PBEsol predicts that the asymmetric Σ75 grain boundary (3 -4 0)/(2 -11 10) (52.2°) of Rh (fcc) with C at the interface (lowest arrangement found, 5.54 solute atoms per nm²) (remark: not checked against measurements; the solute changed the boundary's structure; a lower structure may exist) has a segregation energy from its most stable site in bulk Rh (negative if bound) (mean per solute atom) of -0.68 eV.